First-principles data

When Ga0.6In0.4P (alloy, F-43m) is measured, the band gap is 1.85 eV (approximate; 30-35 nm film made by In ion implantation of GaP(111) and annealing). When In2Ga3P5 (space group R3m) is calculated with GGA-PBEsol, the calculated bandgap energy is 0.8 eV.
Experimentally, bulk Pt (Fm-3m) has a band gap of 0 eV (a metal, no gap). We ran r²SCAN on the (110) surface of Pt (space group Fm-3m) (6.9 Å film) and found that its calculated bandgap energy is 0.0 eV.